Calculated properties

We ran r2SCAN ΔSCF on W replacing Ga (WGa) in cubic GaAs (charge -1, atom: As with 1 W at 2.43 Å and 3 Ga at 2.46 Å, 2.4 Å from the defect) (remark: such values missed their lab check; one k-point can split like atoms by about 0.3 eV) and found that its As 3d core-level shift relative to the perfect crystal is -0.55 eV, its As 3d BE shift due to initial-state effects, relative to the perfect lattice is -0.51 eV and its ΔEB(As 3d) due to final-state effects (vs. the pristine host) is -0.04 eV.
We ran DD-PBE0 on r2SCAN geometries on interstitial Mo in amorphous Sc2O3 (q = +6, midgap Fermi level, mean over the most stable site in each supercell) (remark: not checked against measurements; a learned potential made the glass) and found that its E_sol vs. isolated Mo atom is -4.90 eV.
When a Ge atom (bonded to 1 Si at 2.41 Å and 2 Ge at 2.46 to 2.52 Å; 2.1 Å from the defect's centre; 6.2 Å into the Si0.5Ge0.5 from the interface) at a Si vacancy (charge -1; spin moment 1 μB; 4.9 Å into the Si0.5Ge0.5 from the interface) in a stack of epi-Si0.5Ge0.5 on (001) Si with no strain relaxation is calculated with PBEsol ΔSCF on HSE06 geometries (remark: atoms' shifts narrowly missed their lab check; one small model of the interface; the mean of any spin-split line), the Ge 2p XPS peak shift towards higher binding energy from the mean peak position inside defect-free Si0.5Ge0.5 is -0.67 eV.
When the reaction Ti(CH3CH(CH3)O)2* → Ti(CH3CH(CH2)O)(CH3CH(CH3)O)* + H* on Si/Ti-terminated C54-TiSi2(131) (axes a < b < c) is calculated with rev-vdW-DF2 (remark: the barrier may be too low, as DFT didn't follow the whole path), the C-H bond length in the transition state (breaking bond) is 1.63 Å, the imaginary frequency of the transition state (magnitude, rigid slab) is 1012 cm⁻¹, the transition-state net Bader charge of the adsorbate is -0.18 e and the change in forward activation energy on including zero-point energy is -0.16 eV.
We ran HSE06 on r2SCAN geometries on a Ga atom (bonded to 4 O; 3.87 Å from the defect) at an O vacancy with one H 2.1 Å away (charge -1; as H on metal; the missing O was bonded to 1 Ga and 2 Zn; the metals nearest to the vacant site are Zn at 1.4 Å, Ga at 1.6 Å, Zn at 2.8 Å, Zn at 3.4 Å and Zn at 3.6 Å) in amorphous InGaZnO4 (remark: such values missed their lab check; a learned potential made the glass; metals trap two of the electrons, and in HSE06 such forms are almost never as stable as charge +1) and found that its gallium-71 quadrupolar coupling C_Q is -12.8 MHz.
We ran harmonic transition-state theory on optB88-vdW//rev-vdW-DF2 on the reaction Co(iPr-dad)2* → Co(CH3CH(CH3)NCHCNCH(CH3)CH3)(iPr-dad)* + H* on Co/Si-terminated CoSi(100) precovered with 14.1 Si per nm² (1.56 nm² cell, iPr-dad: 1,4-diisopropyl-1,4-diazabutadiene) (remark: the same calculation in rev-vdW-DF2 missed its lab check on clean surfaces' barriers; the surface itself rearranges; may be too fast, as any rise to the separated fragments isn't counted) and found that its log₁₀ of the forward rate constant kf (s⁻¹) at 200 °C is 3.7, its log₁₀ of the forward rate constant kf (s⁻¹) at 300 °C is 5.4, its log₁₀ of the forward rate constant kf (s⁻¹) at 400 °C is 6.7 and its log10 of the reactive sticking probability at 300 °C is 0.0.
When substitutional S adjacent to a vacancy (SGe–VGe) in diamond-cubic Ge (at the measured lattice, charge +1, spin 1/2, about Cs symmetry, nucleus: Ge with 4 Ge at 2.44 to 2.48 Å, 5.85 Å from the atom with the most spin, mean of 2 alike) is calculated with DD-PBE0 on HSE06 geometries (remark: probably depends on the cell's size; sensitive to the k-mesh), the net unpaired spin inside the atomic Voronoi polyhedron is 0.035 electrons.
When Au replacing Mg (AuMg) in MgO (Fm-3m) (charge 0, spin 1/2, about D4h symmetry, nucleus: O with 5 Mg at 2.04 to 2.15 Å and 1 Au at 2.19 Å, 2.19 Å from the atom with the most spin, mean of 4 alike) is calculated with r2SCAN on HSE06 geometries, the oxygen-17 quadrupole coupling constant (QCC) is -3.81 MHz and the net unpaired spin inside the atomic Voronoi polyhedron is 0.119 electrons.